Calculated properties

Calculations on an In atom (with a share of the trapped electrons; neighbours O at 2.12, 2.17, 2.24 and 2.29 Å; nearest metal Zn at 2.60 Å; 1.85 Å from the defect) at an O vacancy (charge 0; the missing O was bonded to 2 In, 1 Ga and 1 Zn; nearest metals Zn at 1.8 Å, In at 1.9 Å, In at 2.7 Å, Ga at 3.3 Å and Ga at 3.5 Å) in a-InGaZnO4 model prepared by cooling at 270 K/ps with LAK ΔSCF on r2SCAN geometries (remark: not checked against measurements; a learned potential made the glass; includes a lasting rearrangement of the glass) yield a ΔBE(In 3d) relative to the In mean in the defect-free film of -0.75 eV.